Simulation summary

Crystal, System, Theory, Remark, Result
solid Ca(C9H10BN6)2 (C9H10BN6 has SMILES c1cnn([BH-](n2cccn2)n2cccn2)c1), "P21/c molecular solid, 4 f.u. in each primitive cell, hypothetical packing borrowed from the analogous strontium compound", PBE0-D4//rev-vdW-DF2, "the same calculation in rev-vdW-DF2 missed its lab check on differences between like compounds; melting and decomposition are ignored; this method overstates metal-organics' vapor pressures, on average over tenfold", log10 of the vapor pressure in Pa at 25 °C -6.7; log10 of the vapor pressure in Pa at 125 °C -0.1; log10 of the vapor pressure in Pa at 175 °C 2.0; log10 of the vapor pressure in Pa at 225 °C 3.8; subl. temp. (VP = 1 mmHg) 451 K
solid Hf2(C8H14NO2)2(OiPr)6 (C8H14NO2 has SMILES COCCN=C(C)C=C(C)[O-]), "hypothetical molecular crystal isostructural with the Zr analogue, space group P1̄, 1 f.u. per primitive cell", r2SCAN+rVV10//rev-vdW-DF2, the same calculation in rev-vdW-DF2 missed its lab check on differences between like compounds; melting and decomposition are ignored, log10 of the vapor pressure in Pa at 25 °C -9.5; log10 of the vapor pressure in Pa at 125 °C -1.8; log10 of the vapor pressure in Pa at 175 °C 0.8; log10 of the vapor pressure in Pa at 225 °C 2.8; subl. temp. (VP = 1 mmHg) 480 K
solid Cu2(C9H19N2O)2 (C9H19N2O has SMILES CCOC(=NC(C)C)[N-]C(C)C), "molecular solid crystallizing in P21/c, primitive cell containing 2 formula units", r2SCAN+rVV10//rev-vdW-DF2, the same calculation in rev-vdW-DF2 missed its lab check on differences between like compounds; melting and decomposition are ignored; a very soft mode may overstate the entropy and pressure, log10 of the vapor pressure in Pa at 25 °C -7.3; log10 of the vapor pressure in Pa at 100 °C -1.7; log10 of the vapor pressure in Pa at 150 °C 0.9; log10 of the vapor pressure in Pa at 200 °C 2.9
solid Sn(tBu)2(OAc)2, "molecular solid crystallizing in P21/c, primitive cell containing 4 formula units", rev-vdW-DF2, "this method missed its lab check on differences between like compounds; melting and decomposition are ignored; this method overstates metal-organics' vapor pressures, on average over tenfold; this functional's sublimation energies depend on the pseudopotentials", log10 of the vapor pressure in Pa at 25 °C -1.5; log10 of the vapor pressure in Pa at 50 °C -0.1; log10 of the vapor pressure in Pa at 100 °C 2.2; log10 of the vapor pressure in Pa at 150 °C 4.0; subl. temp. (VP = 1 mmHg) 371 K
solid In2(C5H10N)2(Me)4 (C5H10N has SMILES [NH-]C1CCCC1), "molecular crystal, space group P21, hypothetical packing copied from the Al analogue", PBE0-D4//rev-vdW-DF2, "the same calculation in rev-vdW-DF2 missed its lab check on differences between like compounds; melting and decomposition are ignored; this method overstates metal-organics' vapor pressures, on average over tenfold; the real compound may be bridged, and far less volatile", log10 of the vapor pressure in Pa at 25 °C -0.1; log10 of the vapor pressure in Pa at 50 °C 1.4; log10 of the vapor pressure in Pa at 100 °C 3.8; log10 of the vapor pressure in Pa at 150 °C 5.6; subl. temp. (VP = 1 mmHg) 336 K
"solid Cr(C₄H₆)(CO)₄, where C₄H₆ denotes the species with SMILES C=CC=C", "molecular solid crystallizing in P1̄, primitive cell containing 2 formula units", rev-vdW-DF2, "this method missed its lab check on differences between like compounds; melting and decomposition are ignored; this method overstates metal-organics' vapor pressures, on average over tenfold; this functional's sublimation energies depend on the pseudopotentials", log10 of the vapor pressure in Pa at -25 °C -1.2; log10 of the vapor pressure in Pa at 25 °C 1.6; log10 of the vapor pressure in Pa at 75 °C 3.6; subl. temp. (VP = 1 mmHg) 309 K
solid Hf(C6H10NO)2(NEt2)2 (C6H10NO has SMILES CN=C(C)C=C(C)[O-]), "C2/c molecular solid, 2 f.u. in each primitive cell, hypothetical packing borrowed from the analogous zirconium compound", r2SCAN+rVV10//rev-vdW-DF2, the same calculation in rev-vdW-DF2 missed its lab check on differences between like compounds; melting and decomposition are ignored, log10 of the vapor pressure in Pa at 25 °C -5.6; log10 of the vapor pressure in Pa at 100 °C -0.7; log10 of the vapor pressure in Pa at 150 °C 1.5; log10 of the vapor pressure in Pa at 200 °C 3.3; subl. temp. (VP = 1 mmHg) 439 K
solid Fe2(C3H6Se2)(CO)6 (C3H6Se2 has SMILES [Se-]CCC[Se-]), "molecular crystal, space group P21, 2 formula units per primitive cell, an ordered model of a disordered crystal", PBE0-D4//rev-vdW-DF2, "the same calculation in rev-vdW-DF2 missed its lab check on differences between like compounds; melting and decomposition are ignored; this method overstates metal-organics' vapor pressures, on average over tenfold", log10 of the vapor pressure in Pa at 25 °C -0.1; log10 of the vapor pressure in Pa at 75 °C 2.4; log10 of the vapor pressure in Pa at 125 °C 4.2; subl. temp. (VP = 1 mmHg) 343 K